{"compound": "FeCoNi2B2", "space_group": "Fmm2", "method": "DFT (LDA)", "net moment [μB per atom]": 0.3}